Calculated properties

(0001) Zr5SiSb3 surface [P63/mcm]; r2SCAN+rVV10; workfunction: 3.43 eV